Within r²SCAN, Ce3Te4 (I-43d) is found to have an energy of formation of -1.77 eV/atom. As measured, Ce3Te4 (I-43d) has a formation enthalpy of -1140 kJ/mol (calorimetry).